Simulation summary

Formula & System & Functional & Remark & Result \\
\hline
ligand dissociation Ti(CH3CH(CH3)O)* → Ti* + CH3CH(CH3)O* on the mixed Si/Ti-terminated (0001) face of Ti5Si3 & - & harmonic transition-state theory on optB88-vdW//rev-vdW-DF2 & the same calculation in rev-vdW-DF2 missed its lab check on barriers; the program warned about an electronic state & log10(k1/s⁻¹), forward step, T = 200 °C 5.2; log10(k1/s⁻¹), forward step, T = 300 °C 6.4; log10(k1/s⁻¹), forward step, T = 400 °C 7.3; log10 of the reverse rate constant in s⁻¹ at 300 °C, per site at unit coverages 2.4 \\
CH3CHCH2* → CH3CCH2* + H* on Al/Cu-terminated θ-CuAl2(101) & - & harmonic transition-state theory on RPBE//rev-vdW-DF2 & the reactant is unbound in this method, so this means little & log10(k1/s⁻¹), forward step, T = 200 °C 0.9; log10(k1/s⁻¹), forward step, T = 300 °C 3.0; log10(k1/s⁻¹), forward step, T = 400 °C 4.5 \\
bond cleavage in CHCHCHCHC* to yield CHCHC* and C2H2* on the Si-terminated HfSi(210) slab (bulk cell with b < c < a) & - & harmonic transition-state theory on r2SCAN+rVV10//rev-vdW-DF2 & the same calculation in rev-vdW-DF2 missed its lab check on barriers; a much lower path may exist & log10(k1/s⁻¹), forward step, T = 200 °C -4.6; log10(k1/s⁻¹), forward step, T = 300 °C -1.6; log10(k1/s⁻¹), forward step, T = 400 °C 0.6; log10 of the reverse rate constant in s⁻¹ at 300 °C, per site at unit coverages 0.8 \\
the reaction CHCHCH* → C2H2* + CH* on Co(0001) & - & harmonic transition-state theory on rev-vdW-DF2 & this method missed its lab check on barriers; the saddle has no imaginary mode on a rigid slab; DFT didn't follow the whole path & log10(k1/s⁻¹), forward step, T = 200 °C 6.5; log10(k1/s⁻¹), forward step, T = 300 °C 7.7; log10(k1/s⁻¹), forward step, T = 400 °C 8.5; log10 of the reverse rate constant in s⁻¹ at 300 °C, per site at unit coverages 4.4 \\
the reaction Al(CH3CH(CH2)CH3)3I* → Al(CH3CH(CH2)CH3)3* + I* on Al/Cu-terminated η2-CuAl(001) (axes b < c < a) & - & harmonic transition-state theory on rev-vdW-DF2 & this method missed its lab check on barriers & log10(k1/s⁻¹), forward step, T = 200 °C 10.5; log10(k1/s⁻¹), forward step, T = 300 °C 11.0; log10(k1/s⁻¹), forward step, T = 400 °C 11.3 \\
SiH4* → SiH3* + H* on Si-terminated PtSi(011) (b < a < c) with 17.7 Pt nm⁻² preadsorbed & surface cell area 1.58 nm² & harmonic transition-state theory on rev-vdW-DF2 & this method missed its lab check on clean surfaces' barriers; an adsorbed state may be short-lived; it may split as it lands; the saddle has no imaginary mode on a rigid slab & log10(k1/s⁻¹), forward step, T = 200 °C 11.1; log10(k1/s⁻¹), forward step, T = 300 °C 11.2; log10(k1/s⁻¹), forward step, T = 400 °C 11.3 \\
reaction Sc(Me-amd)Cp2* → Sc(cyclo[CCHCHCHCH])(Me-amd)(Cp)* + H* on Sc/Si-terminated ScSi(010) (axes c < a < b) & Me-amd: N,N'-dimethylacetamidinate & harmonic transition-state theory on rev-vdW-DF2 & this method missed its lab check on barriers; an adsorbate's ring lies on the surface, and has nearly left its metal & log10(k1/s⁻¹), forward step, T = 200 °C 5.0; log10(k1/s⁻¹), forward step, T = 300 °C 6.5; log10(k1/s⁻¹), forward step, T = 400 °C 7.5; log10 of the reverse rate constant in s⁻¹ at 300 °C, per site at unit coverages 3.0 \\
surface decomposition of AlCl2F* to AlClF* + Cl* on the Al termination of NiAl(100) & - & harmonic transition-state theory on optB88-vdW//rev-vdW-DF2 & the same calculation in rev-vdW-DF2 missed its lab check on barriers & log10(k1/s⁻¹), forward step, T = 200 °C 10.6; log10(k1/s⁻¹), forward step, T = 300 °C 11.0; log10(k1/s⁻¹), forward step, T = 400 °C 11.3; log10 of the reverse rate constant in s⁻¹ at 300 °C, per site at unit coverages 10.6; base-10 logarithm of the reactive sticking coefficient at 300 °C 0.0 \\
BH2OC(CH3)(CHC(CH3)(O))* → BHOC(CH3)(CHC(CH3)(O))* + H* on Ru(10-15) & - & harmonic transition-state theory on RPBE//rev-vdW-DF2 & a lower, chelated state may have been missed & log10(k1/s⁻¹), forward step, T = 200 °C 13.0; log10(k1/s⁻¹), forward step, T = 300 °C 13.1; log10(k1/s⁻¹), forward step, T = 400 °C 13.1 \\
HCOOH* → COOH* + H* on Cp-precovered Ir(111) (1.9 Cp/nm²) & surface cell area 1.61 nm² & harmonic transition-state theory on r2SCAN+rVV10//rev-vdW-DF2 & the same calculation in rev-vdW-DF2 missed its lab check on clean surfaces' barriers; the layer has a lower arrangement that the search missed & log10(k1/s⁻¹), forward step, T = 200 °C 8.2; log10(k1/s⁻¹), forward step, T = 300 °C 9.0; log10(k1/s⁻¹), forward step, T = 400 °C 9.5; log10 of the reverse rate constant in s⁻¹ at 300 °C, per site at unit coverages 0.2 \\
reaction Si2H6* + F* → SiH3SiH2* + HF* on Si-terminated IrSi(011) (axes b < a < c) precovered with 5.1 F per nm² & surface cell area 1.57 nm² & harmonic transition-state theory on optB88-vdW//rev-vdW-DF2 & the same calculation in rev-vdW-DF2 missed its lab check on clean surfaces' barriers; an adsorbed state may be short-lived; it may split as it lands; the surface itself rearranges; the layer rearranges into a higher form than its reference, and a lower one may exist; the barrier may be too high, as the path starts above the reactants' lowest state; the saddle has no imaginary mode on a rigid slab; DFT didn't follow the whole path & base-10 logarithm of the per-site forward rate constant in s⁻¹ at 200 °C and unit coverages 2.6; base-10 logarithm of the per-site forward rate constant in s⁻¹ at 300 °C and unit coverages 4.4; base-10 logarithm of the per-site forward rate constant in s⁻¹ at 400 °C and unit coverages 5.6 \\
AlHF* → AlH* + F* on Al/Ru-terminated RuAl(110) & - & harmonic transition-state theory on RPBE//rev-vdW-DF2 & - & log10(k1/s⁻¹), forward step, T = 200 °C -4.4; log10(k1/s⁻¹), forward step, T = 300 °C -1.3; log10(k1/s⁻¹), forward step, T = 400 °C 0.8; log10 of the reverse rate constant in s⁻¹ at 300 °C, per site at unit coverages 13.1 \\
loss of H from Rh(CH2CHCH2)(CO)2* giving Rh(CH2CCH2)(CO)2* + H* on Si-terminated MnP-type RhSi(011), axes b < a < c, pre-dosed with 12.6 Si per nm² & surface cell area 1.58 nm² & harmonic transition-state theory on optB88-vdW//rev-vdW-DF2 & the same calculation in rev-vdW-DF2 missed its lab check on clean surfaces' barriers; an adsorbed state may be short-lived; the barrier may be too high, as the path starts above the reactants' lowest state; the search may have missed a lower arrangement of the layer; may be too fast, as any rise to the separated fragments isn't counted & log10(k1/s⁻¹), forward step, T = 200 °C -5.9; log10(k1/s⁻¹), forward step, T = 300 °C -2.5; log10(k1/s⁻¹), forward step, T = 400 °C -0.2 \\
MoO2(acac)2* → MoO(acac)2* + O* on Mo(321), Al precoverage 5.4 nm⁻² & 1.67 nm² cell, acac: acetylacetonate & harmonic transition-state theory on optB88-vdW//rev-vdW-DF2 & the same calculation in rev-vdW-DF2 missed its lab check on clean surfaces' barriers; may be too fast, as any rise to the separated fragments isn't counted & log10(k1/s⁻¹), forward step, T = 200 °C 4.6; log10(k1/s⁻¹), forward step, T = 300 °C 6.4; log10(k1/s⁻¹), forward step, T = 400 °C 7.6; base-10 logarithm of the reactive sticking coefficient at 300 °C 0.0 \\
reaction Si2H6* + Cl* → SiH3SiH2* + HCl* on Ru/Si-terminated CsCl-type RuSi(110) precovered with 7.2 Cl per nm² & surface cell area 0.97 nm² & harmonic transition-state theory on RPBE//rev-vdW-DF2 & the surface itself rearranges; the layer rearranges into a higher form than its reference, and a lower one may exist; the barrier may be far too high, as the path may not begin at the reactant's lowest pose & base-10 logarithm of the per-site forward rate constant in s⁻¹ at 200 °C and unit coverages 0.0; base-10 logarithm of the per-site forward rate constant in s⁻¹ at 300 °C and unit coverages 2.5; base-10 logarithm of the per-site forward rate constant in s⁻¹ at 400 °C and unit coverages 4.3 \\
reaction Al(C2H5)(Cp)* → Al(C2H5)* + (Cp)* on Al/Ir-terminated IrAl(110) & - & harmonic transition-state theory on r2SCAN+rVV10//rev-vdW-DF2 & the same calculation in rev-vdW-DF2 missed its lab check on barriers; an adsorbate's ring lies on the surface, and has nearly left its metal; the barrier may be too low, as DFT didn't follow the whole path & log10(k1/s⁻¹), forward step, T = 200 °C -1.5; log10(k1/s⁻¹), forward step, T = 300 °C 1.1; log10(k1/s⁻¹), forward step, T = 400 °C 3.0 \\